Simulation summary

DFT-r2SCAN run on FeCu₃S₄ (I-42m), point defect Ga_Fe, 1 out of 4 finished: density of states within about 0.4 eV of the Fermi level = 0.578 states/eV per atom, spin polarisation near the Fermi level = 31.45 %, net spin moment of the cell = 7.514 μB, largest spin moment on one atom = 3.329 μB
DFT-HSE06 run on Ba2AuCuAs2 (P-6m2), Ni substituting for Cu, 1 in 4 finished: density of states within about 0.4 eV of the Fermi level = 0.147 states/eV per atom
r2SCAN+rVV10 run on NbMo2Se4Te2, W substituting for Mo (next to 6 Se) in a sheet, 1 in 6 (remark: doubtful: the cells may differ in a second way, such as a distortion that only some of them made, so their differences needn't come from the stated change) finished: density of states within about 0.4 eV of the Fermi level = 0.496 states/eV per atom
DFT-PBEsol run on SnMn₃Ge₂ (P6/mmm), point defect Si_Ge, 1 out of 12 finished: density of states within about 0.4 eV of the Fermi level = 0.625 states/eV per atom, spin polarisation near the Fermi level = -4.64 %, net spin moment of the cell = 33.66 μB, largest spin moment on one atom = 2.000 μB
DFT-PBEsol run on AlZn₂Te₄ (P-42m), point defect Sn_Al, 1 out of 4 finished: density of states within about 0.4 eV of the Fermi level = 0.500 states/eV per atom
TPSS run on MoZrCN (P3) finished: density of states within about 0.4 eV of the Fermi level = 0.463 states/eV per atom
SOGGA11 run on URh2Ge2 (Cmme), As substituting for Ge (5-fold site), 1 in 12 (remark: not the ground state) finished: density of states within about 0.4 eV of the Fermi level = 1.616 states/eV per atom, spin polarisation near the Fermi level = 58.74 %, net spin moment of the cell = 9.356 μB, largest spin moment on one atom = 1.683 μB
DFT-r2SCAN run on GaV₂C (P6₃/mmc), point defect Ta_V, dopant: Ta, 6.25% finished: density of states within about 0.4 eV of the Fermi level = 0.553 states/eV per atom
r2SCAN-L run on Mo5Cr4 (I4/mmm), W substituting for Mo (14-fold site), 20% W finished: density of states within about 0.4 eV of the Fermi level = 0.761 states/eV per atom
mBEEF run on ZnIrLa (P31m), point defect Al_Zn, 1 out of 9 finished: density of states within about 0.4 eV of the Fermi level = 0.497 states/eV per atom
r2SCAN+rVV10 run on ordered Zr₀.₅Ti₀.₅Se₂ (P2/m), point defect Ru_Ti, 1 out of 4 finished: density of states within about 0.4 eV of the Fermi level = 0.298 states/eV per atom, spin polarisation near the Fermi level = -22.79 %, net spin moment of the cell = 1.297 μB, largest spin moment on one atom = 0.865 μB
r2SCAN+SOC run on Zn₄Ba₃Ge₂ (C2/m), neutral point defect Va_Ba (site 2 of 2), 27 atoms per supercell finished: density of states within about 0.4 eV of the Fermi level = 0.497 states/eV per atom
optB88-vdW run on Ti₂Hf₃C₂N₃ (Imm2), neutral point defect Va_C (next to 2 Hf and 4 Ti), 50 atoms per supercell finished: density of states within about 0.4 eV of the Fermi level = 0.312 states/eV per atom
WC run on Pd₃Pt₁₂Ru (P4/mmm), point defect Au_Pt (site 4 of 5), 1 out of 24 finished: density of states within about 0.4 eV of the Fermi level = 1.499 states/eV per atom
DFT-r2SCAN run on VNbC (P3m1) finished: density of states within about 0.4 eV of the Fermi level = 0.527 states/eV per atom
DFT (LDA) run on delafossite CoPdO₂ finished: density of states within about 0.4 eV of the Fermi level = 0.457 states/eV per atom
DFT-r2SCAN run on Al₃AuSc₂ (R-3m) finished: density of states within about 0.4 eV of the Fermi level = 0.651 states/eV per atom
rVV10 run on Sn₄NbS₈Se₂ (P-3m1), point defect Pb_Sn (next to 3 S and 3 Se), 1 out of 16 finished: density of states within about 0.4 eV of the Fermi level = 0.241 states/eV per atom
r2SCAN+rVV10 run on NiCo₂Ir (I-4m2), neutral point defect Va_Ir, 32 atoms per supercell finished: density of states within about 0.4 eV of the Fermi level = 0.831 states/eV per atom, spin polarisation near the Fermi level = -51.84 %, net spin moment of the cell = 43.89 μB, largest spin moment on one atom = 2.139 μB
r2SCAN+SOC run on Cu₃Sc₂ (I4/mmm) finished: density of states within about 0.4 eV of the Fermi level = 0.572 states/eV per atom
r2SCAN+D3(BJ)-ATM run on Ru₈V (I4/mmm) finished: density of states within about 0.4 eV of the Fermi level = 1.110 states/eV per atom
r2SCAN+D3(BJ) run on MAX-phase niobium gallium carbide, point defect N_C, 1 out of 8 finished: density of states within about 0.4 eV of the Fermi level = 0.385 states/eV per atom
r2SCAN+SOC run on ordered Sr₀.₅Ca₀.₅Pd₂In (P-6m2), neutral point defect Ca_Sr, 32 atoms per supercell finished: density of states within about 0.4 eV of the Fermi level = 0.443 states/eV per atom
MS0 run on SnNi₂La₂ (P4/mbm) finished: density of states within about 0.4 eV of the Fermi level = 0.704 states/eV per atom
DFT (LDA) run on RuYP (P-62m) finished: density of states within about 0.4 eV of the Fermi level = 0.359 states/eV per atom
HSEsol run on Ba2ScP2 (C2/c), Se substituting for P, 1 in 12 finished: density of states within about 0.4 eV of the Fermi level = 0.523 states/eV per atom
SCAN run on Ta₃Hf₄C₇ (C2/m) finished: density of states within about 0.4 eV of the Fermi level = 0.233 states/eV per atom
DFT-r2SCAN run on AlAu₂Ag₄Cu₂ (Cm) finished: density of states within about 0.4 eV of the Fermi level = 0.280 states/eV per atom, energy of mixing from Ag4Au4Al and Cu4Ag4Al in the Cm structure = -9.256 meV/atom
DFT-r2SCAN run on TiNb (I4/mmm), neutral Nb vacancy (site 2 of 2), 32-atom cell finished: density of states within about 0.4 eV of the Fermi level = 1.480 states/eV per atom
optB88-vdW run on AlAgMo₃Nb₃ (R3), point defect Re_Mo, dopant: Re, 16.7% finished: density of states within about 0.4 eV of the Fermi level = 0.979 states/eV per atom
DFT-PBEsol run on ZrRh6Al (P4/mmm) finished: density of states within about 0.4 eV of the Fermi level = 0.874 states/eV per atom
DFT-PBEsol run on Sn₄ZnRu (I4/mcm), neutral point defect Va_Sn, 24 atoms per supercell finished: density of states within about 0.4 eV of the Fermi level = 0.313 states/eV per atom